crystal  space group  case  functional  remark  result
TiCs2F4Cl2  C2/m  -  DFT-r2SCAN  doubtful: it includes the strain energy of another functional's geometry  formation energy -3.1 eV per atom
Pd4S  P-42_1c  -  DFT-HSE06  -  density of states within about 0.4 eV of the Fermi level 0.374 states/eV per atom
Zn2Au3Ti(110)  P4/mmm  8.6 Å slab  DFT-r2SCAN  -  net magnetic moment 0.2 μB per atom
MgPd2Ag6  C2/m  (001) surface, 18.0 Å film  DFT-r2SCAN  -  surface energy 1.1 J/m²
Ir3ZrMg2  Cmmm  -  r2SCAN+SOC  -  formation energy -0.7 eV per atom
Cu2ZnGeTe4  I-42m  As substituting for Cu, 1 in 8  DFT-r2SCAN  -  computed gap between filled and empty levels 0.000 eV
γ-Ge3N4  -  -  DD-r2SCANH  -  computed widest gap near the Fermi level 3.788 eV; computed gap between filled and empty levels 3.788 eV
GeTe2  I-42d  -  mBEEF  -  computed gap between filled and empty levels 0.000 eV
InKCl3  R3  -  PBE0  -  computed widest gap near the Fermi level 4.010 eV; computed gap between filled and empty levels 4.010 eV; shear modulus (Hill average) 5.74 GPa; Young's modulus (Hill average) 15.40 GPa; elastic constant C11 27.04 GPa; elastic constant C12 15.96 GPa
RuTaTi4  C2/m  -  DFT-PBEsol  -  volume 16 Å³ per atom
NiPt2Ti3  P2_1/m  -  BEEF-vdW  doubtful: it includes the strain energy of another functional's geometry  formation energy -0.7 eV per atom
TlRuOCl4  -  neutral V(Cl) in a sheet, periodic cell with 28 atoms  DFT-r2SCAN  -  height between the outermost atoms 3.501 Å; mean outward shift of the defect site's first shell of neighbours 0.223 Å; largest shift of a host atom 0.238 Å